Simulation summary

## KCa₄P₂I₃ (space group R3̄m), selenium replacing iodine (Se_I)
the study of a defect (r²SCAN, against HSE06's band edges, with one trapped carrier's self-interaction removed) results
defect formation energy for a midgap Fermi level, minimized over the allowed atomic chemical potentials: 0.50 eV

## Li₈Mg₃Zn₃S₁₀ (space group Pmm2), phosphorus replacing sulfur (P_S)
the study of a defect (r²SCAN, against HSE06's band edges) results
defect formation energy for a midgap Fermi level, minimized over the allowed atomic chemical potentials: 1.29 eV
photon energy at the acceptor emission maximum: 1.86 eV

## Cu₂ZnSiTe₄ (space group Pc), interstitial hydrogen (Hᵢ)
the study of a defect (r²SCAN, against HSE06's band edges) results
defect formation energy for a midgap Fermi level, minimized over the allowed atomic chemical potentials: 1.45 eV

## zinc-blende MgTe, interstitial hydrogen (Hᵢ)
the study of a defect (r²SCAN, against HSE06's band edges) results
defect formation energy for a midgap Fermi level, minimized over the allowed atomic chemical potentials: 2.01 eV

## AlBO3 (space group C2/c), interstitial Cl
the study of a defect (r²SCAN+rVV10, against HSE06's band edges) results
defect formation energy for a midgap Fermi level, minimized over the allowed atomic chemical potentials: 10.04 eV
formation energy of interstitial Cl at mid-gap, referenced to elemental Cl: 8.84 eV

## AgCu₂VTe₄ (space group P4̄2m), interstitial hydrogen (Hᵢ)
the study of a defect (r²SCAN+rVV10, against HSE06's band edges) results
defect formation energy for a midgap Fermi level, minimized over the allowed atomic chemical potentials: 1.82 eV

## In₂SeS₂ (space group R3̄m), tin replacing indium (Sn_In)
the study of a defect (r²SCAN+rVV10, against HSE06's band edges) results
defect formation energy for a midgap Fermi level, minimized over the allowed atomic chemical potentials: -0.51 eV

## Ag₂S₃ (space group Fdd2), phosphorus replacing sulfur (P_S)
the study of a defect (r²SCAN+rVV10, against HSE06's band edges) results
defect formation energy for a midgap Fermi level, minimized over the allowed atomic chemical potentials: 1.00 eV